{"compound": "BBaPd4", "space_group": "Pnma", "system": "neutral native Pd interstitial, 24-atom cell", "method": "r2SCAN meta-GGA", "max. displacement of host atoms [Å]": 0.724}
{"compound": "IrO3Sr2", "space_group": "Immm", "method": "HSE06 hybrid DFT", "average DOS within approximately ±0.2 eV of the Fermi level [states/eV per atom]": 0.223}
{"compound": "BaZnP", "system": "(010) film, about 12 Å thick (on the ordered crystal's own axes), with Cu for the outermost Zn", "method": "HSE06 hybrid DFT", "ionization potential (IP) [eV]": 2.9}
{"compound": "CaCo2Si2", "space_group": "I4/mmm", "method": "r2SCAN meta-GGA", "average DOS within approximately ±0.2 eV of the Fermi level [states/eV per atom]": 0.353}
{"compound": "Ag2Ca3Zn(1 0 1) surface", "space_group": "P4/mmm", "system": "6.9 Å film", "method": "r2SCAN meta-GGA", "surface energy per unit area [J/m2]": 0.8}
{"compound": "FePt14Ta", "space_group": "P4/mmm", "system": "neutral Pt vacancy (site 1 of 5), 32-atom cell", "method": "vdW-DF2", "average DOS within approximately ±0.4 eV of the Fermi level [states/eV per atom]": 1.058, "spin polarization near the Fermi level [%]": -7.26, "net spin magnetization integrated over the cell [μ_B]": 8.768, "maximum atom-resolved spin moment [μ_B]": 3.132}
{"compound": "I6Mg2V", "space_group": "C2/m", "system": "sheet, 1 layer", "method": "MACE-MPA-0+D3(BJ) (machine-learned potential)", "cleavage energy [J/m2]": 0.2}
{"compound": "La3Pt2", "space_group": "R-3", "system": "neutral La vacancy (5-fold site), 30-atom cell, La-rich", "method": "BEEF-vdW", "remark": "doubtful: it includes the strain energy of another functional's geometry", "formation energy [eV]": 0.8}
{"compound": "Ca2N5W2", "space_group": "C2/m", "method": "PET-MAD-S 1.6 (machine-learned potential)", "minimum optical phonon frequency ω_min at the Γ point (imaginary modes negative) [cm-1]": -99.39}
{"compound": "InRhF6", "space_group": "R-3", "system": "Co substituting for Rh, 1 in 4", "method": "HSE06 hybrid DFT", "calculated occupied-unoccupied gap [eV]": 1.447, "net spin magnetization integrated over the cell [μ_B]": 4, "maximum atom-resolved spin moment [μ_B]": 3.336}
{"compound": "CaGeO3(11-20) surface", "space_group": "R-3", "system": "10.3 Å film", "method": "DFT (PBEsol)", "ionization potential (IP) [eV]": 6.3}
{"compound": "BaMg4Pd", "space_group": "Pmma", "system": "neutral Ba vacancy, 24-atom cell, from the pure elements", "method": "optB88-vdW", "remark": "doubtful: it includes the strain energy of another functional's geometry", "formation energy [eV]": 2.0}
{"compound": "LaRhSb2", "system": "(100) film, about 13 Å thick (on the ordered crystal's own axes)", "method": "rev-vdW-DF2", "average DOS within approximately ±0.2 eV of the Fermi level [states/eV per atom]": 0.640}
{"compound": "Li2MgO4Ru", "space_group": "P2/m", "system": "neutral native Li interstitial, 32-atom cell, from the pure elements", "method": "HSE06 hybrid DFT", "remark": "doubtful: it includes the strain energy of another functional's geometry", "formation energy [eV]": -0.6}
{"compound": "InNZr2(0 0 1) surface", "space_group": "Cmcm", "system": "4.6 Å film", "method": "r2SCAN+SOC", "calculated energy band gap [eV]": 0.0}
{"compound": "Si2Ta", "space_group": "P3212", "system": "Fe replacing Ta, 1 in 9", "method": "OFR2", "average DOS within approximately ±0.4 eV of the Fermi level [states/eV per atom]": 0.310}
{"compound": "AsNbO5(1 0 0) surface", "space_group": "P4/n", "system": "13.2 Å film", "method": "HSE12+SOC", "ionization potential (IP) [eV]": 9.4}
{"compound": "NbS8SnW2", "space_group": "P3m1", "method": "optB88-vdW", "average DOS within approximately ±0.4 eV of the Fermi level [states/eV per atom]": 0.241}
{"compound": "FeLaO3(11-20) surface", "space_group": "R-3c", "system": "5.4 Å film", "method": "r2SCAN meta-GGA", "average DOS within approximately ±0.2 eV of the Fermi level [states/eV per atom]": 0.344, "maximum atom-resolved spin moment [μ_B]": 3.523}
{"compound": "Ba3Hg2P4", "space_group": "C2/m", "method": "PET-OMAD-S (machine-learned potential)", "volume [Å³ per atom]": 27}
{"compound": "MoS4W", "space_group": "Pc", "system": "sheet, 2 layers", "method": "rev-vdW-DF2", "remark": "doubtful", "conduction-band effective mass [m_0]": 0.84}
{"compound": "NbW3", "space_group": "Fm-3m", "system": "neutral W vacancy (next to 4 Nb and 4 W), 32-atom cell", "method": "r2SCAN meta-GGA", "average DOS within approximately ±0.4 eV of the Fermi level [states/eV per atom]": 0.518}
{"compound": "LiNbSe3", "space_group": "R-3", "method": "r2SCAN meta-GGA", "ρ_calc [g/cc]": 4.917, "⟨d_NN⟩ [Å]": 2.502, "a [Å]": 6.508, "cell parameter along the c axis [Å]": 18.60, "mean nearest-neighbour (NN) distance of lithium for a coordination number of 6 [Å]": 2.749}
{"compound": "TiV2NiSi2", "space_group": "R-3m", "system": "neutral Ni vacancy, 24-atom cell", "method": "SG4", "average DOS within approximately ±0.4 eV of the Fermi level [states/eV per atom]": 1.038}
{"compound": "WMoRu6", "space_group": "P-3m1", "system": "(10-10) surface, 9.4 Å film", "method": "HSEsol", "calculated energy band gap [eV]": 0.0}
{"compound": "GaPt4Sc5", "space_group": "P4/mmm", "method": "OFR2", "average DOS within approximately ±0.4 eV of the Fermi level [states/eV per atom]": 0.580}
{"compound": "NbV4W5", "space_group": "P4/mmm", "method": "DFT (PBEsol)", "minimum optical phonon frequency ω_min at the Γ point (imaginary modes negative) [cm-1]": 44.59}
{"compound": "C3Ge11InSn3", "space_group": "P1", "system": "far pair", "method": "DFT (PBEsol)", "remark": "doubtful: the cells may differ in a second way, such as a distortion that only some of them made, so their differences needn't come from the stated change", "energy change ΔE on forming the pair from isolated defects [eV]": -1.016}
{"compound": "BrOPu(1 0 0) surface", "space_group": "P4/nmm", "system": "4.0 Å film", "method": "DFT (PBEsol)", "ionization potential (IP) [eV]": 4.2}
{"compound": "Au", "system": "substitutional W impurity, 1 in 27", "method": "DFT (PBEsol)", "substitutional energy [eV]": 2.4}
{"compound": "AsBaCu", "space_group": "P63/mmc", "system": "neutral Cu vacancy, 24-atom cell", "method": "r2SCAN meta-GGA", "average nearest-neighbor outward relaxation at the defect site [Å]": 0.080, "max. displacement of host atoms [Å]": 0.080}
{"compound": "Co2AlGe", "space_group": "Fm-3m", "system": "neutral Al-on-Co antisite, 32-atom cell, from the pure elements", "method": "DFT (PBEsol)", "formation energy [eV]": 2.1}